crystal, symmetry, system, method, remark, result
reaction MoCp(CO)2(NO)* → Mo(CO)2(NO)* + (Cp)* on Mo(110) precovered with 4.6 NH per nm², -, simulation cell of 1.75 nm² in the surface plane, optB88-vdW//rev-vdW-DF2, "the same calculation in rev-vdW-DF2 missed its lab check on clean surfaces' barriers; an adsorbed state may be short-lived; the barrier may be far too high, as the path may not begin at the reactant's lowest pose; DFT didn't follow the whole path", activation barrier from the adsorbed reactant 2.57 eV
Ta on Mo's site in free-standing monolayer MoS2 (2H) under 2% biaxial compression, -, -, HSE06, "such sites, shapes and spins missed their lab check", "distance from the Ta atom to its nearest neighbour, S (charge +1) 2.41 Å; Bader charge of the Ta atom (charge +1) 1.88 e; net spin moment (charge 0) 1 μB; distance from the Ta atom to its nearest neighbour, S (charge 0) 2.40 Å; Bader charge of the Ta atom (charge 0) 1.86 e; net spin moment (charge -1) 0.0 μB"
GaN (gallium mononitride), -, "lithium substitutional on gallium paired with a sulfur substitutional on nitrogen, Q = 0, S = 1/2, point group ~Cs", PBEsol on HSE06 geometries, -, net spin on all the Ga atoms 0.01 electrons; net spin on all the Li atoms 0.02 electrons; net spin on all the N atoms 0.94 electrons; net spin on all the S atoms 0.03 electrons
Rh (elemental rhodium), Fm-3m, "cleavage along a (111) plane doped with Mn at Rh sites, Γ_Mn = 4.0 nm⁻² (1 per 4 primitive 2D cells), cell charge q = 0, cleaved between atomic planes spaced by 2.19 Å", r2SCAN, r2SCAN probably overstates the clean faces' magnetism, largest atomic magnetic moment (at a rigid opening of 0.25 Å) 3.80 μB; largest atomic magnetic moment (at a rigid opening of 0.45 Å) 3.85 μB; largest atomic magnetic moment (at a rigid opening of 0.65 Å) 3.88 μB; largest atomic magnetic moment (at a rigid opening of 0.9 Å) 3.90 μB; largest atomic magnetic moment (at a rigid opening of 1.4 Å) 3.91 μB; largest atomic magnetic moment (at a rigid opening of 2.2 Å) 3.92 μB
the aqueous cleavage of the Si-Ge bond of Si(OH)3-GeH3 (a cluster model of SiGe) by acid hydrolysis with H3O⁺, -, "3 further explicit waters, etchant at 1 mol/L, associative path", ωB97M-V/SMD//B3LYP-D4, "this method missed its lab check; the change with temperature is unreliable; probably too high, as the hydronium must stay beside the bond; ωB97M-V's barriers for Ge and SiGe are far above those from measured etch rates", "Gibbs energy barrier at 80 °C (largest rise from the reactants or any minimum reached first) 136.2 kJ/mol; log10 of the Eyring rate per bond in s⁻¹ (80 °C, 1 mol/L of etchant) -7.3; Gibbs energy barrier at 160 °C (largest rise from the reactants or any minimum reached first) 153.4 kJ/mol; log10 of the Eyring rate per bond in s⁻¹ (160 °C, 1 mol/L of etchant) -5.5"
amorphous In-Ga-Zn oxide (In:Ga:Zn = 1:1:4), -, "In atom (with a share of the trapped electrons; neighbours O at 2.08 and 2.13 Å; nearest metal Zn at 2.86 Å; 3.28 Å from the defect) at interstitial H (charge -1; as a hydroxyl; nearest metals Ga at 2.5 Å, Zn at 2.6 Å, Zn at 2.6 Å, Zn at 2.9 Å and Ga at 2.9 Å)", r2SCAN, "not checked against measurements; a learned potential made the glass; it may ionize in a larger cell; metals trap two of the electrons, and in HSE06 such forms are almost never as stable as charge +1; without the cell's charged background, about 0.2 eV higher per unit of positive charge; with the core hole its sign may differ", initial-state In 1s binding-energy shift (relative to its element's mean in the defect-free film) -0.06 eV; initial-state In 1s binding-energy shift (relative to the same atom without the defect) -0.11 eV
(100)-oriented Si0.5Ge0.5 with a 2×1 surface whose dimer atoms each carry one H, -, "etch step (*GeH)(*Si)2SiH + Cl2(g) → (*Si)2SiHCl + *GeHCl (Cl2 breaking the Si-Ge dimer bond), silicon atom with starting bonds of 1.49 Å to hydrogen, 2.35 and 2.36 Å to silicon and 2.46 Å to germanium, losing the 2.46 Å bond, 1.22 nm² simulation cell", RPBE//r2SCAN+rVV10, "r2SCAN+rVV10 missed its lab check on barriers; a lower path may exist; for an etchant aimed at that atom, though a free one may go elsewhere; one random arrangement of the alloy; the molecule's second half may instead land elsewhere or escape", reverse barrier 2.84 eV
zircon (ZrSiO4), -, "sulfur substitutional on oxygen, using elemental reference phases for the atomic chemical potentials", r2SCAN with HSE06 band edges, not checked against measurements, formation energy with Fermi level in mid gap 5.55 eV; most stable charge with Fermi level in mid gap 0.00 e
AlSb (F-43m) at 6.25% Si occupancy of the Sb site (1.1×10²¹ Si atoms per cm³), -, "neutral dopants in a periodic supercell, lattice constants fixed at the undoped r2SCAN+rVV10 values, without SOC", TASK on r2SCAN geometries, not checked against measurements, "band velocity relative to the undoped band's (corrected for the array's band folding, at the Fermi surface) 1; spectral weight kept by the unfolded band (at the Fermi surface) 96 %; share of the band on Si (at the Fermi surface) 5.0 %; share of the band on the replaced atom before doping (at the Fermi surface) 5.4 %"
"P-doped ZnSe (F-43m, 6.9×10²⁰ cm⁻³, 3.12% of Se sites substituted)", -, "periodic dopants in the neutral charge state, lattice vectors of the r2SCAN-relaxed undoped host, spin-orbit effects omitted", TASK on r2SCAN geometries, not checked against measurements, shift on doping of the lowest level into which the valence band edge splits -0.484 eV; spectral weight of the lowest level into which the valence band edge splits 10 %; shift on doping of the second-lowest level into which the valence band edge splits 0.134 eV; spectral weight of the second-lowest level into which the valence band edge splits 89 %
Hf(NH2)Br4* → Hf(NH2)Br3* + Br* on Hf/N-terminated HfN(100), -, -, rev-vdW-DF2, this method puts whole depositions too far uphill, reaction energy (each species adsorbed separately) -0.61 eV
clean Cu2O(111), -, "Mo atom (bonded to 6 C, and to 2 Cu of the surface) of intact adsorbed Mo(CO)6, 0.81 nm⁻² coverage", r2SCAN on r2SCAN+rVV10 geometries, "another termination may be more stable; the surface is metastable, as it has a lower form; partly dissociated, with a bond stretched by over 18%; includes a rearrangement of the slab; a bond of the surface opens; less sure, as electrons probably drifted into a level that the hole pulls down", "Bader charge of Mo (with the core hole, counting its charge) 1.03 e; adsorbate's gain of Bader electrons with the core hole (which overstates the charge transfer) 0.45"
one Ag adatom on adsorbate-free anatase TiO2(101), -, -, transition-state theory on r2SCAN+rVV10, this method missed its lab check on barriers; a lower route may have been missed, rate per path of hopping in the easiest direction (25 °C) 0.53 s⁻¹; rate per path of hopping in the easiest direction (100 °C) 240 s⁻¹; rate per path of hopping in the easiest direction (250 °C) 260000 s⁻¹; rate per path of hopping in the easiest direction (400 °C) 1.3e+07 s⁻¹
aqueous Sn-O scission with HF2⁻ as the etching species (Sn(OH)3-OSn(OH)3 cluster for SnO2), -, "no additional explicit waters, 1 M etchant, path with the incoming group binding the metal first", ωB97M-V/SMD//B3LYP-D4, "this method missed its lab check; includes the metal's uptake of water; the metal may hold too few waters; with so few waters the separated reactants lie too high, so the etchant seems too reactive; forms with a further bridge, which can be much lower, were left out", "Gibbs energy of the third intermediate relative to the separated reactants (with the bond whole and a new group other than water on the metal, 25 °C) -96.9 kJ/mol; Gibbs energy of the fourth transition state relative to the separated reactants (Sn-O breaks, 25 °C) -54.3 kJ/mol"
rhenium interstitial in amorphous Ta50N32O18, -, "relaxation started from the biggest holes in the network, averaged over sites", r2SCAN, a learned potential made the glass, Bader charge of Re (at the easiest hop's saddle) 0.07 e; Bader volume of Re (at the easiest hop's saddle) 18.8 Å³; magnetic moment of Re (at the easiest hop's saddle) 0 μB; distance from Re to its nearest atom (at the easiest hop's saddle) 2.06 Å
interstitial H near the interface of amorphous Al2O3 on ZnO(11-20), -, "5.5 Å into the ZnO from interface 1, bonded to 1 O at charge +1, bonded to 3 Zn at charge -1", r2SCAN, one site in one model; the same calculation in HSE06 missed its lab check, effective correlation energy U (charge 0) -1.83 eV